Computed values

According to SevenNet-l3i5 (machine-learned potential), the (100) surface of TaNbN2 (space group Imm2) (5.8 Å film) has a surface energy of 2.55 J/m2.
According to HSEsol, the HgAgRbSe2 (010) surface (space group C2/m) (film thickness 6.6 Å) has a calculated smallest direct gap of 1.883 eV.
At the HSE12s level, the Al3Ga4Ag (010) surface (space group C2/m) (film thickness 5.8 Å) shows a density of states within about 0.2 eV of the Fermi level of 0.317 states/eV per atom.
At the GGA-PBEsol level, substitutional gold on the nickel site (Au_Ni) in Ni6Pd2PtCa3 (space group C2/m) (on 1 of 18 sublattice sites) (remark: doubtful: it relaxed to a cell whose proportions differ from the given one's by over 8%) shows a density of states within about 0.4 eV of the Fermi level of 0.943 states/eV per atom, a spin polarisation near the Fermi level of -18.07 %, a net spin moment of the cell of 4.716 μB and a largest spin moment on one atom of 0.297 μB.
At the BLYP level, the AuPd2Hf (110) surface (space group P4/mmm) (film thickness 9.7 Å) (remark: doubtful: it includes the strain energy of another functional's geometry) shows a surface energy of 0.71 J/m2.
At the vdW-DF-C09 level, ordered PdSe1.75S0.25 (space group P3m1) shows a calculated band gap of 0.00 eV.
At the r²SCAN level, Rh2PdZn3 (space group P4/mmm) shows a density of states within about 0.4 eV of the Fermi level of 0.432 states/eV per atom.
According to GGA-PBEsol, Zr6PtPd (space group I4/mmm) has a bulk modulus of 125 GPa.
According to PET-OMat-S (machine-learned potential), Pd5Co5Fe2 (space group C2/m) has a shear modulus (Hill average) of 64.85 GPa, a Young's modulus (Hill average) of 169.0 GPa, a highest zone-centre vibration of the computed cell of 236.7 cm⁻¹, a Poisson's ratio (Hill average) of 0.303, a longitudinal speed of sound in a polycrystal of 4.815 km/s and a transverse speed of sound in a polycrystal of 2.558 km/s.
At the HSE level, the (010) surface of TaAs2 (space group C2/m) (5.1 Å film) shows a calculated band gap of 0.00 eV.
According to HSE, the Ru3Nb2Ti (10-10) surface (space group P-3m1) (film thickness 11.4 Å) has a work function of 3.82 eV.
At the GGA-PBEsol level, substitutional cadmium on the magnesium site (Cd_Mg) in SnMnMg (space group P4/nmm) (on 1 of 8 sublattice sites) shows a density of states within about 0.4 eV of the Fermi level of 0.649 states/eV per atom, a spin polarisation near the Fermi level of -22.49 %, a net spin moment of the cell of 18.59 μB and a largest spin moment on one atom of 2.507 μB.